With r2SCAN, we obtain for an O atom (bonded to 1 In and 3 Ga; 2.76 Å from the defect) at an O vacancy holding one H (charge +1; as H on metal; the missing O was bonded to 3 In and 1 Zn; nearest metals In at 2.1 Å, In at 2.1 Å, In at 2.5 Å, Zn at 2.7 Å and Ga at 3.1 Å) in amorphous phase of InGaZnO4 (3 K/ps quench) (remark: not checked against measurements; a learned potential made the glass; without the cell's charged background, about 0.2 eV higher per unit of positive charge; with the core hole its sign may differ) an O 1s binding energy shift in the initial-state approximation, relative to the O mean in the pristine film of 0.36 eV and an initial-state oxygen 1s core-electron binding energy minus that of the same atom without the defect of 0.07 eV.